Compound  Space group  Method  Remark  Energy relative to the composition-weighted average of Sr4Zn3F14 and Ba4Zn3F14 in their P-62m forms [meV/atom]
Ba2Sr2Zn3F14  P3  DFT-LDA  doubtful: it includes the strain energy of another functional's geometry  2.889